Simulation summary

crystal & space group & system & theory & remark & result \\
\hline
AuNb$_3$ & #223 & W substitutional on Nb (W$_\text{Nb}$), on 1 of 24 sublattice sites & DFT (PBEsol) & - & density of states within about 0.4 eV of the Fermi energy 1.154 states/eV per atom \\
Co$_8$Ta$_3$Ti & #115 & - & r2SCAN+rVV10 & - & density of states within about 0.4 eV of the Fermi energy 1.072 states/eV per atom; spin polarization around the Fermi energy 1.31 %; maximum local spin moment 1.493 Bohr magnetons \\
ordered Ta$_{0.75}$Nb$_{0.25}$W & #107 & - & r2SCAN meta-GGA & - & density of states within about 0.4 eV of the Fermi energy 0.690 states/eV per atom; energy of mixing ΔE$_{mix}$ (reference states: NbW and TaW, both in space group P4/nmm) 0.348 meV per atom \\
Sc4AgCu2Zn & R-3m & - & HSE06 hybrid DFT & - & density of states within about 0.4 eV of the Fermi energy 0.585 states/eV per atom \\
Ni$_5$Mo & #216 & - & OFR2 & - & density of states within about 0.4 eV of the Fermi energy 1.004 states/eV per atom \\
Al$_3$AuNi$_4$ & #123 & - & DFT-LDA & - & density of states within about 0.4 eV of the Fermi energy 0.474 states/eV per atom \\
Mg5PdIn & P4/mmm & Hg substituting for In, 1 in 4 & optB86b-vdW & - & density of states within about 0.4 eV of the Fermi energy 0.365 states/eV per atom \\
InNb$_3$ & #223 & Ta substitutional on Nb (Ta$_\text{Nb}$), on 1 of 24 sublattice sites & BLYP & doubtful: the cells may differ in a second way, such as a distortion that only some of them made, so their differences needn't come from the stated change & density of states within about 0.4 eV of the Fermi energy 1.275 states/eV per atom \\
cubic ReO3 & Pm-3m & N substituting for O, 8.33% N & DFT (PBEsol) & - & density of states within about 0.4 eV of the Fermi energy 0.195 states/eV per atom \\
fluorite-type PtAl2 & Fm-3m & Pd substituting for Al, 1 in 16 & optPBE-vdW & - & density of states within about 0.4 eV of the Fermi energy 0.401 states/eV per atom \\
Cu3AsS4 & P-43m & Pd substituting for Cu, 16.7% Pd & HSE06 hybrid DFT & - & density of states within about 0.4 eV of the Fermi energy 0.171 states/eV per atom \\
In2AlN2As & P3m1 & Si substituting for As, 1 in 4 & MGGAC & - & density of states within about 0.4 eV of the Fermi energy 0.109 states/eV per atom \\
Mn$_2$MgTe$_4$ & #141 & - & DFT (PBEsol) & - & density of states within about 0.4 eV of the Fermi energy 0.614 states/eV per atom; spin polarization around the Fermi energy 18.94 %; maximum local spin moment 3.850 Bohr magnetons \\
Zr$_2$Al$_4$C$_5$ & #166 & - & TM & - & density of states within about 0.4 eV of the Fermi energy 0.169 states/eV per atom \\
Al$_6$RhIr$_5$ & #65 & - & r2SCAN meta-GGA & - & density of states within about 0.4 eV of the Fermi energy 0.291 states/eV per atom \\
Zr2PdCu3In2 & P-4m2 & neutral Pd vacancy, 32-atom cell & DFT (PBEsol) & - & density of states within about 0.4 eV of the Fermi energy 0.313 states/eV per atom \\